First-principles data

Q: What does r2SCAN-L give for SnZnPt2Ca (No. 129)?
A: The volume is 20.6 Å³/atom.

Task: estimate the DFT (r2SCAN) result for Al6RuRh5 (No. 65).
Answer: volume 13.2 Å³/atom

Q: What does r2SCAN+D3(BJ) give for ordered WSe1.25Te0.75 (No. 156)?
A: The volume is 22.3 Å³/atom.

Task: estimate the GFN1-xTB (tight binding) result for Al2In4P5As (No. 156).
Answer: volume 24.7 Å³/atom